Calculated properties

Cs4SnO4 (Fddd)
functional: r2SCAN meta-GGA
volumetric mass density: 4.99 g/cc
cohesive energy per atom: 3.55 eV per atom

K₂LiVO₄ (Pbca)
functional: r2SCAN meta-GGA
volumetric mass density: 2.33 g/cc
cohesive energy per atom: 4.81 eV per atom

Mg₃TaO₂N₂ (P4/mmm)
functional: r2SCAN meta-GGA
volumetric mass density: 6.61 g/cc
signed distance to the hull of all other phases (positive above): 203 meV atom⁻¹
cohesive energy per atom: 5.51 eV per atom
DOS at E_F: 0.14 per eV per atom

RuBeSi (Fdd2)
functional: r2SCAN meta-GGA
volumetric mass density: 6.87 g/cc
signed distance to the hull of all other phases (positive above): -116 meV atom⁻¹
cohesive energy per atom: 5.57 eV per atom

Na₅C₈S₂ (Amm2), spin-restricted
functional: r2SCAN meta-GGA
volumetric mass density: 1.91 g/cc
cohesive energy per atom: 5.27 eV per atom
DOS at E_F: 0.165 per eV per atom

Mn2HfO6 (P-31m)
functional: r²SCAN+U
volumetric mass density: 6.91 g/cc
signed distance to the hull of all other phases (positive above): -7 meV atom⁻¹

HfTiSi₂Te₂ (P4mm)
functional: r²SCAN+D4
volumetric mass density: 6.95 g/cc
signed distance to the hull of all other phases (positive above): 41 meV atom⁻¹
DOS at E_F: 0.25 per eV per atom

Cd₄BeTe₅ (I4̄)
functional: r²SCAN+rVV10
volumetric mass density: 5.74 g/cc
signed distance to the hull of all other phases (positive above): 11 meV atom⁻¹
cohesive energy per atom: 2.65 eV per atom

A7 P (R-3m)
functional: r²SCAN+D4
volumetric mass density: 3.30 g/cc
signed distance to the hull of all other phases (positive above): 57 meV atom⁻¹
DOS at E_F: 0.13 per eV per atom
measured: P (phase not stated): density = 1.82 g/cm³ (300 K)

double perovskite CaFeTi₂O₆
functional: r²SCAN+U
volumetric mass density: 4.49 g/cc
signed distance to the hull of all other phases (positive above): 11 meV atom⁻¹

Ir₂Si₃Te₃ (R3̄)
functional: r²SCAN+rVV10
volumetric mass density: 8.22 g/cc
signed distance to the hull of all other phases (positive above): 6 meV atom⁻¹
cohesive energy per atom: 5.08 eV per atom

Sn₅Bi₆ (R3̄m)
functional: r2SCAN meta-GGA
volumetric mass density: 8.75 g/cc
signed distance to the hull of all other phases (positive above): 95 meV atom⁻¹
cohesive energy per atom: 2.63 eV per atom
DOS at E_F: 0.53 per eV per atom

SmMg3Bi (P4/nmm)
functional: DFT (PBEsol)
volumetric mass density: 5.71 g/cc
DOS at E_F: 0.60 per eV per atom

LaInBiSb (P2₁/m)
functional: r²SCAN+rVV10
volumetric mass density: 7.98 g/cc
signed distance to the hull of all other phases (positive above): -3 meV atom⁻¹
cohesive energy per atom: 3.84 eV per atom
DOS at E_F: 0.25 per eV per atom

NaMg₅CdInO₈ (P1)
functional: r2SCAN meta-GGA
volumetric mass density: 4.98 g/cc
signed distance to the hull of all other phases (positive above): 70 meV atom⁻¹
cohesive energy per atom: 4.66 eV per atom

TiV2C3 (Immm)
functional: r2SCAN meta-GGA
volumetric mass density: 5.54 g/cc
signed distance to the hull of all other phases (positive above): 50 meV atom⁻¹
cohesive energy per atom: 6.83 eV per atom
DOS at E_F: 0.41 per eV per atom

CaBiO₃ (R3)
functional: r2SCAN meta-GGA
volumetric mass density: 6.60 g/cc
cohesive energy per atom: 4.57 eV per atom

sodium nickel dioxide (NaNiO₂) (C2/m)
functional: r²SCAN+U
volumetric mass density: 4.77 g/cc
signed distance to the hull of all other phases (positive above): 7 meV atom⁻¹
measured: NaNiO2 (monoclinic low-temperature form, C2/m): density = 4.72 g/cm³

Ge2B2O7 (P-1)
functional: r2SCAN meta-GGA
volumetric mass density: 4.67 g/cc
cohesive energy per atom: 5.68 eV per atom

Al₇Te₁₀ (R32)
functional: r²SCAN+rVV10
volumetric mass density: 4.45 g/cc
signed distance to the hull of all other phases (positive above): -5 meV atom⁻¹
cohesive energy per atom: 3.54 eV per atom

SnGeTe₂ (Cm)
functional: r²SCAN+rVV10
volumetric mass density: 6.28 g/cc
cohesive energy per atom: 3.29 eV per atom

Sr3Sc4O8 (R-3m)
functional: r2SCAN meta-GGA
volumetric mass density: 4.57 g/cc
signed distance to the hull of all other phases (positive above): 183 meV atom⁻¹
cohesive energy per atom: 6.17 eV per atom
DOS at E_F: 0.24 per eV per atom

Ru₂AlSi (Fm3̄m)
functional: r2SCAN meta-GGA
volumetric mass density: 8.45 g/cc
signed distance to the hull of all other phases (positive above): 9 meV atom⁻¹
cohesive energy per atom: 5.97 eV per atom
DOS at E_F: 0.40 per eV per atom

ScSbO3 (R3m)
functional: r²SCAN+rVV10
volumetric mass density: 4.90 g/cc
cohesive energy per atom: 5.72 eV per atom

Pb4GeTe5 (R3m)
functional: r2SCAN meta-GGA
volumetric mass density: 7.64 g/cc
signed distance to the hull of all other phases (positive above): 30 meV atom⁻¹
cohesive energy per atom: 3.04 eV per atom

LaTa7O19 (Amm2)
functional: r2SCAN meta-GGA
volumetric mass density: 8.29 g/cc
signed distance to the hull of all other phases (positive above): 55 meV atom⁻¹
cohesive energy per atom: 7.37 eV per atom

RuSi₂ (Cmce)
functional: r2SCAN meta-GGA
volumetric mass density: 6.25 g/cc
signed distance to the hull of all other phases (positive above): -47 meV atom⁻¹
cohesive energy per atom: 5.78 eV per atom

CdZnIn4Sn2As8 (C2)
functional: rev-vdW-DF2
volumetric mass density: 5.44 g/cc
signed distance to the hull of all other phases (positive above): 4 meV atom⁻¹

1T-silicon ditelluride
functional: optB86b-vdW
volumetric mass density: 5.68 g/cc
signed distance to the hull of all other phases (positive above): 73 meV atom⁻¹
DOS at E_F: 0.56 per eV per atom
measured: SiTe2 (CdI2 type, P-3m1): density = 4.39 g/cm³ (pycnometry)

CdGa₂SnSb₄ (I4̄)
functional: r²SCAN+rVV10
volumetric mass density: 5.69 g/cc
signed distance to the hull of all other phases (positive above): 12 meV atom⁻¹
cohesive energy per atom: 2.87 eV per atom

Mo₂Al₂GeSi (P4mm)
functional: r2SCAN meta-GGA
volumetric mass density: 6.55 g/cc
signed distance to the hull of all other phases (positive above): 102 meV atom⁻¹
cohesive energy per atom: 4.74 eV per atom
DOS at E_F: 0.65 per eV per atom

ScHf2N3 (Immm)
functional: DFT (PBEsol)
volumetric mass density: 10.90 g/cc
signed distance to the hull of all other phases (positive above): -4 meV atom⁻¹
DOS at E_F: 0.25 per eV per atom